compound & space group & system & functional & remark & result \\
\hline
ordered Hf$_{0.5}$Zr$_{0.5}$O$_2$ & #7 & Ga incorporated on the Hf sublattice, polar orthorhombic phase, Hf and Zr in alternate (001) planes, charge -2, spin 1/2, about C1 symmetry, nucleus: O with 2 Zr at 2.11 to 2.17 Å, 1 Hf at 2.18 Å and 1 Ga at 2.28 Å, 2.28 Å from the atom with the most spin & r2SCAN on HSE06 geometries & this charge is never the stable one & ¹⁷O C$_Q$ 0.78 MHz; Voronoi spin population of the atom 0.055 electrons \\
α-alumina & - & complex of Mg incorporated on the Al sublattice and the O vacancy, charge 0, spin 1/2, about C1 symmetry, nucleus: O with 4 Al at 1.87 to 1.99 Å, 1.94 Å from the atom with the most spin & r2SCAN on HSE06 geometries & - & ¹⁷O C$_Q$ 1.72 MHz; Voronoi spin population of the atom 0.035 electrons \\
monoclinic zirconia & #14 & N at an interstitial site, charge -2, spin 1/2, about C1 symmetry, nucleus: O with 3 Zr at 2.04 to 2.15 Å, 2.51 Å from the atom with the most spin & DD-PBE0 on HSE06 geometries & this charge is never the stable one; the sign means little, as η is near 1 & ¹⁷O C$_Q$ -1.03 MHz \\
low quartz (silica) & - & complex of B incorporated on the Si sublattice and the O vacancy, charge 0, spin 1/2, about C1 symmetry, nucleus: O with 1 B at 1.36 Å and 1 Si at 1.61 Å, 3.95 Å from the atom with the most spin & r2SCAN on HSE06 geometries & - & ¹⁷O C$_Q$ -6.14 MHz; Voronoi spin population of the atom 0.014 electrons \\
hafnium oxide (HfO$_2$) & #29 & Si incorporated on the Hf sublattice, charge +1, spin 1/2, about C1 symmetry, nucleus: O with 3 Hf at 2.00 to 2.22 Å, 2.84 Å from the atom with the most spin & r2SCAN on HSE06 geometries & the electron may be partly the host's own & ¹⁷O C$_Q$ 1.66 MHz; Voronoi spin population of the atom 0.033 electrons \\
IGZO (InGaZnO$_4$) & #10 & complex of Sn incorporated on the In sublattice and a Zn-on-Ga antisite defect, Ga and Zn ordered in rows, charge +1, spin 1/2, on the In site with 6 O at a mean 2.19 Å, about Cs symmetry, nucleus: O with 1 Zn at 2.00 Å and 3 In at 2.16 to 2.17 Å, 2.89 Å from the atom with the most spin, mean of 2 alike & r2SCAN on HSE06 geometries & the sign means little, as η is near 1 & ¹⁷O C$_Q$ 0.60 MHz \\
rutile titanium dioxide & #136 & Ga incorporated on the Ti sublattice, charge 0, spin 1/2, about C1 symmetry, nucleus: O with 3 Ti at 1.92 to 2.04 Å, 2.74 Å from the atom with the most spin, mean of 2 alike & r2SCAN on HSE06 geometries & - & ¹⁷O C$_Q$ 1.41 MHz; Voronoi spin population of the atom 0.028 electrons \\
boron nitride (BN) & #216 & O incorporated on the N sublattice, charge 0, spin 1/2, about Td symmetry, nucleus: O with 4 B at 1.65 Å, part of the defect, 1.65 Å from the atom with the most spin & r2SCAN on HSE06 geometries & this charge is never the stable one; may not be the lowest state of this charge; not fully relaxed; the cell is far too small for this state & ¹⁷O C$_Q$ 0.00 MHz; Voronoi spin population of the atom 0.016 electrons \\
zinc oxide (ZnO) & - & C incorporated on the O sublattice, charge 0, spin 1, about C1 symmetry, nucleus: O with 4 Zn at 1.97 to 2.00 Å, 3.18 Å from the atom with the most spin, mean of 2 alike & DD-PBE0 on HSE06 geometries & the sign means little, as η is near 1 & ¹⁷O C$_Q$ 0.41 MHz \\
HfSiO4 & I41/amd & vacancy of Si, charge +1, spin 3/2, about Cs symmetry, nucleus: O with 1 Si at 1.63 Å and 2 Hf at 2.15 to 2.31 Å, 2.19 Å from the atom with the most spin & HSE06 & this charge is never the stable one; a lower, rearranged state exists; the state is in doubt; the ground state is unsure; the sign means little, as η is near 1 & ¹⁷O C$_Q$ -3.87 MHz; nuclear quadrupole coupling asymmetry η 0.96 \\
cubic Y2O3 & Ia-3 & N on O's site, charge 0, spin 1/2, about C1 symmetry, nucleus: O with 4 Y at 2.22 to 2.34 Å, 4.6 Å from the atom with the most spin & r2SCAN on HSE06 geometries & - & ¹⁷O C$_Q$ -0.73 MHz; Voronoi spin population of the atom 0.020 electrons \\
magnesium oxide (MgO) & - & Mg vacancy, charge +2, spin 2, about D4h symmetry, nucleus: O with 5 Mg at 2.13 to 2.25 Å, with the most spin, mean of 4 alike & r2SCAN on HSE06 geometries & HSE06, which gave the structure, may spread the hole too far & ¹⁷O C$_Q$ -10.8 MHz; Voronoi spin population of the atom 0.626 electrons \\
monoclinic gallium oxide & - & Co incorporated on the Ga sublattice, charge +1, spin 1/2, on the Ga site with 6 O at a mean 2.00 Å, about Cs symmetry, nucleus: O with 1 Co at 1.87 Å and 2 Ga at 1.87 to 1.99 Å, 1.87 Å from the atom with the most spin, mean of 2 alike & DD-PBE0 on HSE06 geometries & the sign means little, as η is near 1 & ¹⁷O C$_Q$ 6.88 MHz \\
bixbyite indium oxide & #206 & S incorporated on the O sublattice, charge +3, spin 1/2, about C1 symmetry, nucleus: O with 4 In at 2.07 to 2.31 Å, 3.26 Å from the atom with the most spin & r2SCAN on HSE06 geometries & this charge is never the stable one & ¹⁷O C$_Q$ -1.81 MHz; Voronoi spin population of the atom 0.057 electrons \\